a-InGaZnO4 (cooling rate 3 K/ps), O atom (bonded to 1 In, 1 Ga and 1 Zn; 2.74 Å from the defect) at an O vacancy (charge 0; the missing O was bonded to 1 In, 1 Ga and 2 Zn; nearest metals Ga at 1.6 Å, Zn at 1.9 Å, Zn at 2.5 Å, In at 2.5 Å and Ga at 3.5 Å); LAK on r²SCAN geometries (remark: such values missed their lab check; a learned potential made the glass); oxygen-17 quadrupolar coupling C_Q 5.73 MHz